Calculated properties

Compound  Space group  System  Theory  Result
La$_{2}$Pt$_{3}$InSi$_{4}$  C222, #21  -  rev-vdW-DF2  D(E) averaged from about 0.4 eV below to about 0.4 eV above E$_{F}$ 0.305 states/eV per atom
Rb$_{3}$As$_{2}$  C2/c, #15  neutral interstitial hydrogen (H$_{i}$), cell size N$_{atoms}$ = 30  HISS  D(E) averaged from about 0.4 eV below to about 0.4 eV above E$_{F}$ 0.677 states/eV per atom
δ-Al3Ni2  P-3m1  Zr substituting for Al (6-fold site), 1 in 18  mBEEF  D(E) averaged from about 0.4 eV below to about 0.4 eV above E$_{F}$ 0.299 states/eV per atom
W$_{2}$V$_{2}$S$_{5}$Se$_{3}$  P3m1, #156  tantalum at the tungsten position (Ta$_{W}$) (site 2 of 2), sublattice concentration 1/6  r²SCAN+D3(BJ)  D(E) averaged from about 0.4 eV below to about 0.4 eV above E$_{F}$ 0.248 states/eV per atom; spin polarization ratio near the Fermi energy -23.71 %; net magnetic moment of the simulation cell (spin only) 5.826 μB; largest atomic spin magnetic moment 0.993 μB
Ca$_{2}$Cu$_{3}$Ga$_{2}$  C2/m, #12  -  r²SCAN  D(E) averaged from about 0.4 eV below to about 0.4 eV above E$_{F}$ 0.426 states/eV per atom
Ba$_{5}$V$_{5}$O$_{14}$  P$\bar{3}$m1, #164  fluorine at the oxygen position (F$_{O}$) (2-fold site), sublattice concentration 1/14  LDA  D(E) averaged from about 0.4 eV below to about 0.4 eV above E$_{F}$ 0.437 states/eV per atom; spin polarization ratio near the Fermi energy 49.96 %; net magnetic moment of the simulation cell (spin only) 6.001 μB; largest atomic spin magnetic moment 1.660 μB
MoAl$_{5}$  P6$_{3}$22, #182  -  r²SCAN+SOC  D(E) averaged from about 0.4 eV below to about 0.4 eV above E$_{F}$ 0.185 states/eV per atom
V$_{6}$WSi  Pm$\bar{3}$, #200  -  GGA-PBEsol  D(E) averaged from about 0.4 eV below to about 0.4 eV above E$_{F}$ 0.939 states/eV per atom
Ti$_{2}$GaC MAX phase  P6$_{3}$/mmc, #194  germanium at the carbon position (Ge$_{C}$), sublattice concentration 1/8  r²SCAN  D(E) averaged from about 0.4 eV below to about 0.4 eV above E$_{F}$ 0.396 states/eV per atom
Sn5Ge2Si5  P3m1  -  LDA  D(E) averaged from about 0.4 eV below to about 0.4 eV above E$_{F}$ 0.091 states/eV per atom
Pt$_{4}$CuSe$_{8}$  R$\bar{3}$m, #166  -  r²SCAN  D(E) averaged from about 0.4 eV below to about 0.4 eV above E$_{F}$ 0.225 states/eV per atom
PtSSe  Cm  -  rVV10  D(E) averaged from about 0.4 eV below to about 0.4 eV above E$_{F}$ 0.219 states/eV per atom